DFT results

According to r²SCAN+rVV10, Sr-doped monoclinic Hf0.5Zr0.5O2 (P21/c) with Sr on 3.12% of cation sites and charge-compensating vacancies on 1.56% of O sites (clamped to the polar phase's (111) plane at -1% biaxial strain, in its own lowest orientation, one quasi-random Zr16Hf15SrO63 cell) (remark: the monoclinic phase is strongly distorted) has an effective coordination number around Sr of 6.2, an average first-shell bond length of Sr of 2.416 Å, an effective coordination number around Hf of 6.2, an average first-shell bond length of Hf of 2.107 Å, an effective coordination number around Zr of 6.2 and an average first-shell bond length of Zr of 2.130 Å.
According to r²SCAN+rVV10, ZrO2 in the tetragonal P42/nmc structure with Sr replacing 6.25% of the cations, charge-balanced by vacancies on 3.12% of the O sites (clamped to the polar phase's (111) plane at +2% biaxial strain, in its own lowest orientation, one quasi-random Zr30Sr2O62 cell) (remark: the tetragonal cell is distorted, and is tetragonal only on average) has an effective coordination number around Sr of 7.7, an average first-shell bond length of Sr of 2.479 Å, an effective coordination number around Zr of 6.4, an average first-shell bond length of Zr of 2.147 Å, an effective coordination number around O of 3.2 and an average first-shell bond length of O of 2.156 Å.
At the r²SCAN+rVV10 level, Sr-doped monoclinic HfO2 (P21/c) with Sr on 3.12% of cation sites and charge-compensating vacancies on 1.56% of O sites (clamped to the polar phase's (111) plane at -1% biaxial strain, in its own lowest orientation, one quasi-random Hf31SrO63 cell) (remark: the monoclinic phase is strongly distorted) shows an effective coordination number around Sr of 5.8, an average first-shell bond length of Sr of 2.398 Å, an effective coordination number around Hf of 6.2, an average first-shell bond length of Hf of 2.109 Å, an effective coordination number around O of 3.2 and an average first-shell bond length of O of 2.115 Å.
At the r²SCAN+rVV10 level, monoclinic (P21/c) Hf0.75Zr0.25O2 with Sr on 3.12% of the cation sites and compensating vacancies on 1.56% of the O sites (stress-free, one quasi-random Hf23Zr8SrO63 cell) shows an effective coordination number around Sr of 5.7, an average first-shell bond length of Sr of 2.391 Å, an effective coordination number around Hf of 6.7, an average first-shell bond length of Hf of 2.125 Å, an effective coordination number around Zr of 6.6 and an average first-shell bond length of Zr of 2.136 Å.
At the r²SCAN+rVV10 level, perovskite-phase SrTiO3 with Ba occupying 1 of the Sr sites in 4 formula units ((001) film at +1% biaxial strain, space group Pmm2) (remark: not checked against measurements; for one orientation of the dopants) shows an effective number of nearest neighbors around Sr of 11.8, a greatest distance of any Sr atom from its ideal site of 0.12 Å, an average bond length d_av of Ti of 1.949 Å, a shortest Ti bond length of 1.877 Å, an effective number of nearest neighbors around Ti of 5.6 and a greatest distance of any Ti atom from its ideal site of 0.14 Å.
At the r²SCAN+rVV10 level, perovskite-phase SrTiO3 with Ba occupying 3 of the Sr sites in 4 formula units (lowest arrangement found, (001) film at +3% biaxial strain, space group Pmm2) (remark: not checked against measurements; for one orientation of the dopants) shows an effective number of nearest neighbors around Sr of 11.1, a greatest distance of any Sr atom from its ideal site of 0.22 Å, an average bond length d_av of Ti of 1.923 Å, a shortest Ti bond length of 1.842 Å, an effective number of nearest neighbors around Ti of 4.7 and a greatest distance of any Ti atom from its ideal site of 0.25 Å.
According to r²SCAN+rVV10, polar orthorhombic (Pca21) ZrO2 with Sr on 3.12% of the cation sites and compensating vacancies on 1.56% of the O sites (clamped to the polar phase's (111) plane at -1% biaxial strain, in its own lowest orientation, one quasi-random Zr31SrO63 cell) has an effective coordination number around Sr of 6.3, an average first-shell bond length of Sr of 2.436 Å, an effective coordination number around Zr of 6.7, an average first-shell bond length of Zr of 2.137 Å, an effective coordination number around O of 3.4 and an average first-shell bond length of O of 2.138 Å.
At the r²SCAN+rVV10 level, antipolar orthorhombic (Pbca) HfO2 with Sr on 6.25% of the cation sites and compensating vacancies on 3.12% of the O sites, with the dopants filling adjacent cation planes in turn, normal to the polar phase's b axis (stress-free, Hf30Sr2O62 cell) shows an effective coordination number around Sr of 6.9, an average first-shell bond length of Sr of 2.492 Å, an effective coordination number around Hf of 6.5, an average first-shell bond length of Hf of 2.122 Å, an effective coordination number around O of 3.3 and an average first-shell bond length of O of 2.124 Å.
At the r²SCAN+rVV10 level, Sr-doped monoclinic Hf0.5Zr0.5O2 (P21/c) with Sr on 6.25% of cation sites and charge-compensating vacancies on 3.12% of O sites (clamped to the polar phase's (111) plane at +2% biaxial strain, in its own lowest orientation, one quasi-random Hf15Zr15Sr2O62 cell) shows an effective coordination number around Sr of 5.6, an average first-shell bond length of Sr of 2.433 Å, an effective coordination number around Hf of 6.5, an average first-shell bond length of Hf of 2.120 Å, an effective coordination number around Zr of 6.4 and an average first-shell bond length of Zr of 2.133 Å.
At the r²SCAN+rVV10 level, perovskite SrTiO3 with 1 Cd for Sr in 4 formula units (stress-free, space group Cm) (remark: not checked against measurements) shows an effective number of nearest neighbors around Sr of 10.2, a greatest distance of any Sr atom from its ideal site of 0.10 Å, an average bond length d_av of Ti of 1.955 Å, a shortest Ti bond length of 1.900 Å, an effective number of nearest neighbors around Ti of 5.9 and a greatest distance of any Ti atom from its ideal site of 0.08 Å.
At the r²SCAN+rVV10 level, Sr-doped monoclinic ZrO2 (P21/c) with Sr on 9.38% of cation sites and charge-compensating vacancies on 4.69% of O sites (stress-free, one quasi-random Zr29Sr3O61 cell) shows an effective coordination number around Sr of 6.4, an average first-shell bond length of Sr of 2.430 Å, an effective coordination number around Zr of 6.4, an average first-shell bond length of Zr of 2.133 Å, an effective coordination number around O of 3.3 and an average first-shell bond length of O of 2.142 Å.